Computed values

Formula, Space group, Case, Functional, Remark, Result
Ru2TaTi, "P4/mmm, #123", "(110) plane strained biaxially by +2%, remaining dimensions unchanged", optB88-vdW, -, N(E) within ~0.2 eV of EF 0.826 states/eV per atom; average Fermi velocity 3.423 10⁵ m/s
Mn2OSe, R-3m, at 15 GPa, PBE, -, N(E) within ~0.2 eV of EF 0.527 states/eV per atom; average Fermi velocity 3.401 10⁵ m/s; spin polarisation of the electronic states near the Fermi level -28.36 %; largest atomic spin magnetic moment 3.459 Bohr magnetons
SeSiZn3, "P3m1, #156", -, LAK, -, N(E) within ~0.2 eV of EF 0.150 states/eV per atom
CNZr2, "R-3m, #166", -, LDA, -, N(E) within ~0.2 eV of EF 0.252 states/eV per atom; average Fermi velocity 8.250 10⁵ m/s
Fe3NiB4, Imm2, "-3% uniaxial strain along [001], other dimensions held", PBEsol, -, N(E) within ~0.2 eV of EF 0.551 states/eV per atom; spin polarisation of the electronic states near the Fermi level -53.31 %; largest atomic spin magnetic moment 1.291 Bohr magnetons; strain-induced change in total energy 13.33 meV per atom; stress along the uniaxial loading direction (positive for tension) -18.90 GPa
C2NbV, "P-6m2, #187", under an applied pressure of 10 GPa, PBE, -, N(E) within ~0.2 eV of EF 0.763 states/eV per atom; average Fermi velocity 2.962 10⁵ m/s; spin polarisation of the electronic states near the Fermi level 2.84 %; largest atomic spin magnetic moment 0.464 Bohr magnetons
B2 AuZn, Pm-3m, -, LDA, -, N(E) within ~0.2 eV of EF 0.228 states/eV per atom; average Fermi velocity 15.37 10⁵ m/s
Co3Fe3Pt2, "Pmmm, #47", under uniaxial strain of +0.75% in the [100] direction, PBEsol, -, N(E) within ~0.2 eV of EF 0.990 states/eV per atom; spin polarisation of the electronic states near the Fermi level -55.92 %; largest atomic spin magnetic moment 2.782 Bohr magnetons; strain-induced change in total energy 0.350 meV per atom
CGeSn2, "R3m, #160", +2.25% (0001) biaxial strain, r2SCAN, -, N(E) within ~0.2 eV of EF 0.139 states/eV per atom
AlCInZr, "P-6m2, #187", -, rev-vdW-DF2, -, N(E) within ~0.2 eV of EF 0.540 states/eV per atom
Sr2HfNbO6, P4/mmm, -, LDA, -, N(E) within ~0.2 eV of EF 0.202 states/eV per atom
Mo6PtSi, "Pm-3, #200", -, r2SCAN, doubtful, N(E) within ~0.2 eV of EF 0.401 states/eV per atom